Computed values

r²SCAN gives a Zn atom (bonded to 4 O; 2.46 Å from the defect) at interstitial H (charge +1; as a hydroxyl; nearest metals Ga at 2.4 Å, Ga at 2.4 Å, Zn at 2.5 Å, Zn at 2.6 Å and Zn at 2.9 Å) in amorphous Ga-Zn oxide (Ga:Zn = 1:1) (remark: such values missed their lab check; a learned potential made the glass) a ⁶⁷Zn NMR quadrupolar coupling parameter C_Q of -24.6 MHz and an EFG asymmetry parameter η of 0.46.

LAK on r2SCAN geometries predicts that a Zn atom (bonded to 4 O; 3.71 Å from the defect) at an O vacancy holding one H (charge -1; as H on metal; the missing O was bonded to 1 In, 1 Ga and 2 Zn; nearest metals Zn at 1.6 Å, Zn at 1.8 Å, Ga at 2.2 Å, In at 2.3 Å and Zn at 2.6 Å) in amorphous In-Ga-Zn oxide (In:Ga:Zn = 1:3:6) (remark: such values missed their lab check; a learned potential made the glass; it may ionize in a larger cell; metals trap two of the electrons, and in HSE06 such forms are almost never as stable as charge +1) has a ⁶⁷Zn NMR quadrupolar coupling parameter C_Q of 22.0 MHz.

HSE06 on r2SCAN geometries gives a Zn atom (bonded to 5 O at 2.02 to 2.10 Å) in In-Zn-O in the amorphous phase (In:Zn at. ratio 1:3) (defect-free quenched configuration #7) (remark: such values missed their lab check; a learned potential made the glass) a ⁶⁷Zn NMR quadrupolar coupling parameter C_Q of 17.3 MHz.

HSE06 on r2SCAN geometries gives a Zn atom (bonded to 4 O; to 3 O without the defect; 3.90 Å from the defect) at interstitial H (charge -1; as H on metal; nearest metals Zn at 1.6 Å, Zn at 1.7 Å, Zn at 3.1 Å, Zn at 3.5 Å and Ga at 3.5 Å) in Ga-Zn-O in the amorphous phase (Ga:Zn at. ratio 1:5) (remark: such values missed their lab check; a learned potential made the glass; usually not the lowest form at this charge; includes a lasting rearrangement of the glass) a ⁶⁷Zn NMR quadrupolar coupling parameter C_Q of 18.6 MHz.

LAK on r2SCAN geometries predicts that a Zn atom (bonded to 4 O; 2.70 Å from the defect) at interstitial H (charge -1; as a hydroxyl; nearest metals Zn at 2.7 Å, In at 2.7 Å, In at 3.1 Å, Zn at 3.2 Å and Ga at 3.3 Å) in amorphous In-Ga-Zn-O (In:Ga:Zn = 1:4:1) (remark: such values missed their lab check; a learned potential made the glass; metals trap two of the electrons, and in HSE06 such forms are almost never as stable as charge +1) has a ⁶⁷Zn NMR quadrupolar coupling parameter C_Q of -22.0 MHz.

HSE06 on r2SCAN geometries predicts that a Zn atom (bonded to 4 O; 3.73 Å from the defect) at an O vacancy with one H 2.3 Å away (charge -1; as H on metal; the missing O was bonded to 2 Ga and 1 Zn; the metals nearest to the vacant site are Zn at 1.2 Å, Ga at 1.7 Å, Ga at 2.5 Å, Ga at 3.0 Å and Ga at 3.1 Å) in Ga-Zn-O in the amorphous phase (Ga:Zn at. ratio 2:1) (remark: such values missed their lab check; a learned potential made the glass; metals trap two of the electrons) has a ⁶⁷Zn NMR quadrupolar coupling parameter C_Q of 24.8 MHz.

HSE06 on r2SCAN geometries gives a Zn atom (bonded to 4 O; 3.78 Å from the defect) at an O vacancy (charge +2; the missing O was bonded to 1 In and 3 Zn; nearest metals Zn at 1.7 Å, Zn at 1.9 Å, Zn at 2.5 Å, In at 2.7 Å and Zn at 3.3 Å) in amorphous In-Zn oxide (In:Zn = 1:5) (remark: such values missed their lab check; a learned potential made the glass; includes a lasting rearrangement of the glass) a ⁶⁷Zn NMR quadrupolar coupling parameter C_Q of -11.7 MHz.

r²SCAN gives a Zn atom (bonded to 4 O at 1.87 to 2.01 Å) in amorphous In-Ga-Zn-O (In:Ga:Zn = 2:1:3) (defect-free quenched configuration #7) (remark: such values missed their lab check; a learned potential made the glass; the sign means little, as η is near 1) a ⁶⁷Zn NMR quadrupolar coupling parameter C_Q of 15.0 MHz and an EFG asymmetry parameter η of 0.94.

r²SCAN gives a Zn atom (bonded to 4 O; 3.26 Å from the defect) at an O vacancy holding one H (charge +1; as H on metal; the missing O was bonded to 1 Ga and 3 Zn; nearest metals Zn at 2.0 Å, Zn at 2.2 Å, Ga at 2.3 Å, Zn at 2.7 Å and Zn at 3.3 Å) in amorphous In-Ga-Zn-O (In:Ga:Zn = 2:1:2) (remark: such values missed their lab check; a learned potential made the glass) a ⁶⁷Zn NMR quadrupolar coupling parameter C_Q of -14.1 MHz and an EFG asymmetry parameter η of 0.41.

HSE06 on r2SCAN geometries predicts that a Zn atom (bonded to 4 O; 3.12 Å from the defect) at interstitial H (charge +1; as a hydroxyl; nearest metals Zn at 2.3 Å, Zn at 2.5 Å, Ga at 2.6 Å, Zn at 2.8 Å and Ga at 2.9 Å) in Ga-Zn-O in the amorphous phase (Ga:Zn at. ratio 1:2) (remark: such values missed their lab check; a learned potential made the glass; includes a lasting rearrangement of the glass) has a ⁶⁷Zn NMR quadrupolar coupling parameter C_Q of 26.1 MHz.

HSE06 on r2SCAN geometries gives a Zn atom (bonded to 5 O; 3.77 Å from the defect) at an O vacancy with one H 3.4 Å away (charge -1; as H on metal; the missing O was bonded to 1 Ga and 2 Zn; the metals nearest to the vacant site are Zn at 1.6 Å, Zn at 1.7 Å, Zn at 2.1 Å, Zn at 2.2 Å and Zn at 3.3 Å) in amorphous In-Ga-Zn-O (In:Ga:Zn = 1:1:4) (remark: such values missed their lab check; a learned potential made the glass; it may ionize in a larger cell; metals trap two of the electrons, and in HSE06 such forms are almost never as stable as charge +1; includes a lasting rearrangement of the glass) a ⁶⁷Zn NMR quadrupolar coupling parameter C_Q of 19.3 MHz.

LAK on r2SCAN geometries predicts that a Zn atom (bonded to 4 O and 1 H; to 4 O without the defect; 1.89 Å from the defect) at an O vacancy holding one H (charge -1; as H on metal; the missing O was bonded to 2 Ga and 2 Zn; nearest metals Ga at 1.6 Å, Zn at 1.7 Å, Zn at 2.0 Å, Ga at 2.5 Å and Zn at 3.4 Å) in non-crystalline InGaZnO4 formed by cooling at 3 kelvin per picosecond (remark: such values missed their lab check; a learned potential made the glass; it may ionize in a larger cell; metals trap two of the electrons, and in HSE06 such forms are almost never as stable as charge +1) has a ⁶⁷Zn NMR quadrupolar coupling parameter C_Q of -15.6 MHz.